DFT results

formula, symmetry, case, theory, remark, result
rutile SnO2, P42/mnm, "N on O's site, charge -1", PBEsol (partly with r2SCAN force constants) + T-matrix, not checked against measurements; the defect's scattering is probably a little low; a weak resonance can come from the cell's size, resonant phonon-scattering frequency 2.9 THz
SiI3 adsorbate on the silicon-terminated (112) face of tetragonal-phase WSi2, -, -, optB88-vdW//rev-vdW-DF2, the same calculation in rev-vdW-DF2 missed its lab check, "formation energy (against HI(g), SiH4(g) and H2(g)) -3.76 eV"
amorphous indium gallium oxide with an atomic In:Ga ratio of 1:2, -, "In atom (with a share of the trapped electrons; neighbours O at 2.21, 2.32 and 2.37 Å; H at 2.26 Å; nearest metal Ga at 3.14 Å; 2.02 Å from the defect) at an O vacancy holding one H (charge -1; as H on metal; the missing O was bonded to 1 In and 3 Ga; nearest metals In at 2.0 Å, Ga at 2.1 Å, Ga at 2.2 Å, Ga at 2.4 Å and Ga at 3.2 Å)", DFT (r2SCAN), "such values missed their lab check, which had only other elements; a learned potential made the glass; metals trap two of the electrons, and in HSE06 such forms are almost never as stable as charge +1", quadrupole coupling C_Q of ¹¹⁵In -260 MHz; field-gradient asymmetry η 0.41
Heusler InNi2Sc, -, -, RPBE, not checked against measurements, squared Drude plasma energy 26.4 eV²
amorphous In2O3, -, "In atom (with a share of the trapped electrons; neighbours O at 2.07, 2.08 and 2.16 Å; nearest metal In at 3.05 Å; 1.76 Å from the defect) at an O vacancy (charge 0; the missing O was bonded to 4 In; nearest metals In at 1.8 Å, In at 2.2 Å, In at 2.9 Å, In at 3.0 Å and In at 3.1 Å)", r2SCAN ΔSCF, not checked against measurements; a learned potential made the glass; it may ionize in a larger cell; includes a lasting rearrangement of the glass, core-level In 3d binding-energy shift (relative to its element's mean in the defect-free film) -0.84 eV
gaseous HfEt, -, name: ethylhafnium, binary-encounter-Bethe (BEB) theory on Hartree-Fock orbitals with an ωB97M-V threshold, not checked against measurements; its ionization threshold is unsure; Hartree-Fock's electronic state may differ from DFT's, peak total electron-impact ionization cross section 12.2 Å²; electron energy at the peak of the ionization cross section 58 eV
near-interface Ga dangling bond with three N back-bonds at Al2O3/Al0.25Ga0.75N(0001), -, "Al2O3 on Ga-face Al0.25Ga0.75N(0001), 0.8 Å into Al0.25Ga0.75N from interface 1, Fermi energy at the Al0.25Ga0.75N valence band edge, with respect to H2 molecules", HISS, one site in one model; not checked against measurements, formation energy from the H-passivated site (charge +1) -2.39 eV; formation energy from the H-passivated site (charge 0) 1.09 eV; formation energy from the H-passivated site (charge -1) 5.09 eV
"Ir3 supported on Si(100)-2×1 saturated with NH2 and H (one of each per dimer, all NH2 on the same side of the row)", -, "lowest-energy configuration found, surface reaction allowed", DFT-PBEsol, "the same calculation in r2SCAN+rVV10 missed its lab check; may include a change of the surface itself; an atom lies within the surface; it reacts with the surface, and a lower structure may well be missing", energy per atom relative to the bulk metal 0.82 eV; binding energy per atom against free atoms (positive if bound) 7.56 eV
InO⁻ formation by electron attachment to gas-phase InOF with loss of a neutral fluorine atom, -, -, PBE0-D3(BJ)//ωB97X-D3(BJ), not checked against measurements, thermochemical threshold energy at 0 K 1.76 eV
Ag, "Fm-3m, #225", "unsupported (110) film with a thickness of 1.16 nm, made, d = 8 ML, current parallel to [001], T = 300 K", PBEsol on rescaled r2SCAN geometries, not checked against measurements, ballistic conductance per width 11.3 G₀/nm; ballistic conductance per cross-sectional area 0.764 ×10¹⁵ S/m²; ratio to the bulk's ballistic conductance per area 0.878; ratio to the bulk's conductivity (at the same constant relaxation time) 0.736
the reaction CH2CCH* → CH2* + CHC* on Si-terminated NiSi2(111), -, -, harmonic transition-state theory on RPBE//rev-vdW-DF2, -, "log10 of the forward rate constant in s⁻¹ (200 °C) -7.8; log10 of the forward rate constant in s⁻¹ (300 °C) -3.9; log10 of the forward rate constant in s⁻¹ (400 °C) -1.2; log10 of the backward rate constant in s⁻¹ (300 °C, per site at unit coverages) 3.8"
"oxygen vacancy in amorphous mixed Ga–Zn oxide, metal ratio Ga:Zn = 1:2", -, 156-atom model no. 2, HISS, a learned potential made the glass; not checked against measurements; corrected for the glass's own relaxation, "transition level below conduction band (+2/0, between each charge's most stable site) 0.02 eV"
gas-phase dissociative ionization e⁻ + HfH(vinyl)3 → Hf(vinyl)3⁺ + H + 2 e⁻, -, -, r2SCAN-D4//ωB97X-D3(BJ), not checked against measurements, thermochemical threshold energy at 0 K 8.90 eV
reaction Rh(acac)(CO)2(g) + 49/4 O3(g) → Rh(s) + 7 CO2(g) + 5/4 H2(g) + 49/4 O2(g) + 9/4 H2O(g), -, acac: acetylacetonate, RPBE//rev-vdW-DF2, "this method missed its lab check, putting depositions too far uphill", electronic reaction energy -43.32 eV; reaction free energy with each gas at 1 bar (200 °C) -49.53 eV; reaction free energy with each gas at 1 bar (300 °C) -50.82 eV; reaction free energy with each gas at 1 bar (400 °C) -52.08 eV
gas-phase reaction SnH3(tBu) → SnH3 + tBu, -, -, a collision-limit estimate on r2SCAN-D4//PBE0-D3(BJ), not checked against measurements, log10 of an upper bound on the high-pressure rate constant in s⁻¹ (200 °C) -4.0; log10 of an upper bound on the high-pressure rate constant in s⁻¹ (300 °C) 0.0; log10 of an upper bound on the high-pressure rate constant in s⁻¹ (400 °C) 2.8
substitutional defect Sn_Se in an unsupported 1T-PtSe2 sheet one monolayer thick, -, -, r2SCAN+rVV10+SOC, such values missed their lab check, transition level above valence band (+1/0) 0.04 eV; transition level below conduction band (+1/0) 1.35 eV; transition level relative to the vacuum level (+1/0) -5.71 eV; transition level above valence band (0/-1) 0.84 eV; transition level below conduction band (0/-1) 0.55 eV; transition level relative to the vacuum level (0/-1) -4.91 eV
"thermally activated atomic layer deposition of Al3Ti on the Al termination of Al3Ti(110) by successive exposures to Ti[CH3CH(CH3)O]4, AlI3 and then H2", -, "doses: 10 Pa for 2 s then 100 Pa for 10 s then 100 Pa for 10 s, with 5 s purges", a mean-field microkinetic model on rev-vdW-DF2 (worse than guessing on published processes), "this model missed its lab check; the model has no sink for the precursor's carbon, so any that stays limits growth; saturation is unsure, as dense layers rebuild the surface; etching; that may be false, as this functional puts deposition too far uphill; the amount may depend on the film's assumed reach", net Al growth per cycle (400 °C) -11 atoms/nm²; net Ti growth per cycle (400 °C) -3.8 atoms/nm²
"vacancy-compensated Cd-doped Pca2₁ Hf0.5Zr0.5O2, Cd on 3.12% of cation sites and vacancies on 1.56% of O sites", -, "fully relaxed Zr16Hf15CdO63 supercell, one special quasi-random structure", r2SCAN+rVV10, -, mean Born effective charge of Cd 2.48 e; mean Born effective charge of Hf 5.23 e; mean Born effective charge of Zr 5.31 e; mean Born effective charge of O -2.63 e
[Cu(H2O)6]²⁺ + C6H5N3 ⇌ [Cu(C6H5N3)(H2O)5]²⁺ + H2O in water, -, "ligand, in any protonation state: benzotriazole", ωB97M-V/C-PCM//B3LYP-D4 with no outer waters, the same calculation in ωB97M-V/SMD missed its lab check; a structure keeps a stray imaginary mode, log10 of the binding constant at 25 °C 2.9
Pd3S, Cmcm, "r2SCAN structure, axes b < c < a", LAK + Boltzmann transport with a constant mean free path, the same calculation in r2SCAN missed its lab check; the mean Hall coefficient's sign depends on the scattering that is assumed; so anisotropic that a polycrystal's value can lie far from the mean, ordinary weak-field Hall coefficient at 295 K (negative if electron-like) (field along a) -9.73 ×10⁻¹⁰ m³/C; ordinary weak-field Hall coefficient at 295 K (negative if electron-like) (field along b) -2.43 ×10⁻¹⁰ m³/C; ordinary weak-field Hall coefficient at 295 K (negative if electron-like) (field along c) 3.54 ×10⁻¹⁰ m³/C; ordinary weak-field Hall coefficient at 295 K (negative if electron-like) (averaged over directions) -2.87 ×10⁻¹⁰ m³/C
cleavage of the W–O bond by aqueous Cl⁻ in the WO2(OH)-OWO2OH cluster model of WO3, -, "3 additional explicit H₂O, etchant at 1 mol L⁻¹, path starting with binding of the new group at the metal center", PBE0-D3(BJ)/SMD//B3LYP-D4, "this method missed its lab check; includes the metal's uptake of water; the metal may hold too few waters; forms with a further bridge, which can be much lower, were left out", Gibbs energy of the product complex relative to the separated reactants (25 °C) -4.6 kJ/mol
ordered Hf0.5Zr0.5O2, "Pc, #7", "substitutional copper on the hafnium site, polar orthorhombic phase, Hf and Zr in alternate (001) planes, charge +2, spin 3/2, about C1 symmetry, nucleus: Cu with 4 O at 1.80 to 1.87 Å, part of the defect, 2.78 Å from the atom with the most spin", DD-PBE0 on HSE06 geometries, "not checked against measurements; a lower, rearranged state exists", quadrupole coupling eQVzz/h of ⁶³Cu 92.8 MHz
the reaction SiClN(CH3)2* → SiN(CH3)2* + Cl* on Ni-terminated δ-Ni2Si(100) (axes b < a < c), -, -, r2SCAN+rVV10//rev-vdW-DF2, not checked against measurements, reaction energy (each species adsorbed separately) 0.09 eV
amorphous InGaZnO4 (cooled at 270 K/ps), -, "In atom (neighbours O at 2.06, 2.07, 2.14, 2.14 and 2.20 Å; nearest metal Zn at 2.94 Å; 4.93 Å from the defect) at an O vacancy (charge +1; the missing O was bonded to 1 In and 3 Zn; nearest metals In at 1.8 Å, Zn at 2.2 Å, Zn at 2.4 Å, Zn at 2.5 Å and Ga at 3.5 Å)", LAK on r2SCAN geometries, not checked against measurements; a learned potential made the glass; it may ionize in a larger cell; the isotropic part lacks core polarization; this form is never the stable one in HSE06, isotropic ¹¹⁵In hyperfine coupling 89.0 MHz; principal ¹¹⁵In hyperfine value (smallest in size) 86.0 MHz; principal ¹¹⁵In hyperfine value (middle in size) 87.0 MHz; principal ¹¹⁵In hyperfine value (largest in size) 93.0 MHz
rutile TiO2–SnO2 with (100) superlattice ordering, -, "P2 phase, 1/3 stacking of cation planes, no applied stress", HSE06 on r2SCAN+rVV10 geometries, not checked against measurements, theoretical band gap 3.51 eV
β-Ga2O3, C2/m, "S on O's site next to interstitial H, charge +1, at a 3-fold site of O, C1 symmetry, local vibrational mode: the highest of 2, mainly a stretch of O-H", DFT (r2SCAN), "the structure may be metastable in r2SCAN; rough, as the stretch pulls hard on its neighbours", isotope shift of the harmonic wavenumber (D in place of the defect's H) -941.6 cm-1; harmonic H/D wavenumber ratio (D in place of the defect's H) 1.375; isotope shift of the harmonic wavenumber (¹⁸O in place of ¹⁶O at an O 0.98 Å from the defect's H) -10.8 cm-1
the first transition state in the aqueous cleavage of the Si-O bond of Si(OH)3-OTi(OH)3 (a cluster model of a silicate of Ti) by HF, -, "3 further explicit waters, etchant at 1 mol/L, associative path; at this point: Si-F forms", B3LYP-D4/C-PCM, -, Si-O distance (bond to the leaving group) 1.655 Å; magnitude of the imaginary frequency 177 cm-1; Si-F distance (forming bond) 2.116 Å; angle between the forming bond and the bond to the leaving group 84 degrees
"amorphous multicomponent oxide with In, Ga and Zn cations in a mole ratio of 2:2:1", -, "O atom (bonded to 1 In and 2 Zn; 3.67 Å from the defect) at interstitial H (charge +1; as a hydroxyl; nearest metals Ga at 2.4 Å, Ga at 2.4 Å, In at 2.9 Å, In at 3.1 Å and Ga at 3.1 Å)", DFT (r2SCAN), "not checked against measurements; a learned potential made the glass; without the cell's charged background, about 0.2 eV higher per unit of positive charge; with the core hole its sign may differ", initial-state O 1s binding-energy shift (relative to its element's mean in the defect-free film) -0.37 eV; initial-state O 1s binding-energy shift (relative to the same atom without the defect) 0.35 eV
isolated neutral N–Zn diatomic system, -, "head-on impact, CM-frame energies, lowest electronic state obtained", scalar-relativistic ωB97M-V, not checked against measurements, distance of closest approach (at 1000 eV) 0.3757 Å; distance of closest approach (at 3000 eV) 0.2321 Å
GaH2(PH3)⁻ formation by electron attachment to gas-phase GaH3(PH3) with loss of a neutral hydrogen atom, -, -, CCSD(T)//ωB97X-D3(BJ), not checked against measurements, thermochemical threshold energy at 0 K 2.46 eV
*RuH(PF3)2 → *Ru(PF3)2 + *H on RuAl(100) (Al-terminated), -, -, harmonic transition-state theory on rev-vdW-DF2, this method missed its lab check on barriers, "log10 of the forward rate constant in s⁻¹ (200 °C) 4.4; log10 of the forward rate constant in s⁻¹ (300 °C) 6.0; log10 of the forward rate constant in s⁻¹ (400 °C) 7.1; log10 of the backward rate constant in s⁻¹ (300 °C, per site at unit coverages) 8.6"
GaN, -, "gallium-site vacancy neighboring substitutional silicon on the gallium site, charge +1, spin 3/2, about C1 symmetry, nucleus: Ga with 4 N at 1.93 to 1.94 Å, 3.89 Å from the atom with the most spin, mean of 2 alike", DD-PBE0 on HSE06 geometries, a state with opposed spins is lower; the ground state is unsure; the isotropic part lacks core polarization, isotropic ⁶⁹Ga hyperfine coupling a -33.9 MHz; axial ⁶⁹Ga hyperfine coupling b (A∥ = a + 2b) -0.42 MHz